Simulation summary

crystal	system	method	remark	A<sub>iso</sub>(¹⁷⁷Hf) [MHz]	axial hyperfine constant b of hafnium-177 with A∥ = a + 2b [MHz]
monoclinic hafnium(IV) oxide	N substitutional on O complexed with a C substitutional on O (NO–CO), charge +2, spin 1/2, on the O site with 3 Hf at a mean 2.08 Å and the O site with 3 Hf at a mean 2.08 Å, about C1 symmetry, nucleus: Hf with 6 O at 2.03 to 2.21 Å and 1 N at 2.37 Å, 3.5 Å from the atom with the most spin	DD-PBE0 on HSE06 geometries	hardly checked against measurements for such a metal; the orbital term is left out, and may be large; the isotropic part lacks core polarization	6.94	1.55